DFT (PBE) gives a (010)-oriented Nb₂AsP surface (space group Cm) (t_film = 6.8 Å) a WF of 4.58 eV.
BLYP predicts that In2GaB3N3P3 (space group P31m) (remark: doubtful: it includes the strain energy of another functional's geometry) has an enthalpy of formation of -0.17 eV per atom.
PET-OMat-S+D3(BJ) (machine-learned potential) gives WMoSe3Te (space group Pmn21) an enthalpy of formation of -0.50 eV per atom.
MACE-MPA-0+D3(BJ) (machine-learned potential) gives La₂ScAlO₆ (space group R3̄) an enthalpy of formation of -3.67 eV per atom.